Calculated properties

Formula  Case  Functional  Remark  Harmonic normal-mode frequency [1/cm]
Si(110) with adsorbed H covering the rest of the surface  band of the scissor of SiH2 bonded to Ge and Si (one mode per cell) at the reacting site after the step Si2H6(g) → Si2H5* + H* (at two bonded surface atoms (bare Ge and bare Ge)), 1.3 nm² cell  PBEsol  the product may have lower forms  858